Calculated properties

Within HSE06 hybrid DFT, vanadium (V, which isn't a vacancy) on Zn's site in Zn4SeS3 in P-43m (an ordered alloy) (remark: this method missed its lab check on levels) is found to have an emission width at 300 K (hole capture at charge 0) of 0.38 eV. An H atom (neighbours Ga at 1.63 Å (which has 4 O), Ga at 1.77 Å (4 O); nearest O at 2.44 and 2.53 Å) at interstitial H (charge -1; as H on metal; nearest metals Ga at 1.6 Å, Ga at 1.8 Å, Ga at 2.8 Å, In at 3.0 Å and Ga at 3.2 Å) in a-InGaZnO (In:Ga:Zn = 1:2:1) was studied in r2SCAN meta-GGA (remark: such values missed their lab check, which had only other elements; a learned potential made the glass; usually not the lowest form at this charge), where its quadrupole coupling C_Q of ²H equals 0.102 MHz and its field-gradient asymmetry η equals 0.04. hydrolytic Si–N scission mediated by aqueous NH₃ in a Si(NHSiH₃)₂(NH₂)-NHSiH₃ cluster representing silicon nitride (with 3 extra explicit water molecules and 1 M etchant, via an associative route) was studied in r2SCAN-D4/SMD//B3LYP-D4 (remark: this method missed its lab check; ωB97M-V's Si-N barriers are far below those from measured etch rates), where its Gibbs energy barrier at 25 °C (largest rise from the reactants or any minimum reached first) equals 55.4 kJ/mol and its log10 of the Eyring rate per bond in s⁻¹ (25 °C, 1 mol/L of etchant) equals 3.1. Within HSE06 on r2SCAN geometries, an O atom (neighbours Zn at 1.89 Å (which has 3 O), Zn at 1.96 Å (4 O), Zn at 2.00 Å (4 O), Zn at 2.04 Å (4 O); 2.74 Å from the defect) at an O vacancy (charge +2; the missing O was bonded to 1 In and 3 Zn; nearest metals Zn at 2.0 Å, Zn at 2.5 Å, In at 2.5 Å, Zn at 2.9 Å and Zn at 3.2 Å) in low-density amorphous InGaZnO₄ (4.75 g/cm³) (remark: such values missed their lab check; a learned potential made the glass) is found to have a quadrupole coupling C_Q of ¹⁷O of 2.39 MHz and a field-gradient asymmetry η of 0.45. Within r2SCAN with HSE06 band edges, La on Zn's site in zinc-blende ZnS in F-43m (with the pure elements as reservoirs) (remark: not converged with the cell's size; not checked against measurements) is found to have a formation energy with Fermi level in mid gap of -1.51 eV and a most stable charge with Fermi level in mid gap of 1 e. the gas-phase ion-pair formation e⁻ + ZrF3(NMe2) → ZrF3⁻ + NMe2⁺ (rearranged) + e⁻ was studied in B2GP-PLYP-D3(BJ)//ωB97X-D3(BJ) (remark: not checked against measurements), where its thermochemical threshold energy at 0 K equals 8.68 eV. A Ga atom (bonded to 4 O at 1.80 to 1.87 Å) in amorphous Ga-Zn oxide (Ga:Zn = 1:2) (defect-free, quenched sample 7) was studied in LAK on r2SCAN geometries (remark: such values missed their lab check; a learned potential made the glass), where its quadrupole coupling C_Q of ⁷¹Ga equals 14.6 MHz. Within r2SCAN-D4//ωB97X-D3(BJ), gas-phase electron-impact dissociative ionization of Mo(CO)₄·py to neutral Mo(CO)₄ + pyridine⁺, with 2 electrons outgoing (py: pyridine) (remark: not checked against measurements) is found to have a thermochemical threshold energy at 0 K of 10.31 eV. Within r2SCAN meta-GGA, decohesion at a (101̄0) layer of sulfur atoms substituting for nitrogen in AlN in P6₃mc (wurtzite-type, 1 S per 4 planar primitive cells (1.62 at./nm²), electrically neutral cell, fracture through the 1.79 Å gap between atomic planes, Al and N in the outermost layer of each face) is found to have a largest atomic magnetic moment (rigidly separated, far apart) of 0.06 μB. Within r2SCAN with HSE06 band edges, a substitutional iron impurity at the lithium site (Fe(Li)) in ferroelectric NbLiO₃ (remark: a further charge may be stable; this method missed its lab check) is found to have a lowest stable charge of -1 e. Within LAK on r2SCAN geometries, a Ga atom (bonded to 5 O at 1.81 to 2.03 Å) in amorphous indium-gallium oxide (1:2 In:Ga) (sample 8, generated by quenching, no defect introduced) (remark: such values missed their lab check; a learned potential made the glass) is found to have a quadrupole coupling C_Q of ⁷¹Ga of -24.0 MHz. A substitutional selenium impurity at the oxygen site (Se(O)) in monoclinic ZrO₂ in P2₁/c (at the O site with 3 Zr neighbors (average distance 2.09 Å), spin moment 0 μB in the +8 charge state and 1 μB in the +7 charge state) was studied in r2SCAN meta-GGA (remark: it has rearranged away from the named sites; one charge is never the lowest (negative U); an unsure charge correction; the host also self-traps holes; such barriers missed their lab check, and real ones can be far lower), where its classical capture barrier from the configuration-coordinate curves (hole capture at charge +7) equals 0.46 eV. Within r2SCAN meta-GGA, S bound to the Si vacancy in CoSi in P2₁3 (S coordination: 7 Co + 6 Si, incl. E_f of the Si vacancy, μ_S from S₂(g), μ_Si from elemental Si) (remark: not checked against measurements) is found to have a solution energy (without zero-point energy) of 1.73 eV and a solution energy (with zero-point energy) of 1.76 eV. gaseous GeMe3Br (name: bromotrimethylgermane) was studied in G0W0@ωB97X-D3(BJ)//ωB97X-D3(BJ) (remark: not checked against measurements), where its binding energy of occupied level 7 (counted from the highest, with levels of like energy grouped) equals 22.4 eV, its binding energy of occupied level 8 (counted from the highest, with levels of like energy grouped) equals 22.9 eV and its binding energy of occupied level 9 (counted from the highest, with levels of like energy grouped) equals 23.7 eV. A C atom (in C9H21O3Ti; bonded to 3 H and C; one of 6 alike) of the adsorbed product of the step O-SiMe3* + Ti(OiPr)4 → O-Ti(OiPr)3* + SiMe3(OiPr) (earlier: SiMe3(NMe2) binds at O-H and loses NMe2 as HNMe2) on (101) surface of α-cristobalite SiO₂ with a single-silanol density of 4.9 nm⁻² (surface concentration Γ = 0.61 nm⁻²) was studied in HSE06 ΔSCF on r2SCAN+rVV10 geometries (remark: its lab check passed, but had no case like this; the product may have lower forms), where its core-level C 1s binding energy (from the vacuum level of the adsorbate-free surface, calibrated to one measured line) equals 290.27 eV. Within r2SCAN+rVV10//rev-vdW-DF2, the elementary step CH₃CH₂I* → CH₂CH₂I* + H* on F-covered Ir(111) with 11.6 preadsorbed F atoms per nm² (surface cell area 1.03 nm²) (remark: not checked against measurements) is found to have a reaction energy (each species adsorbed separately) of -0.12 eV.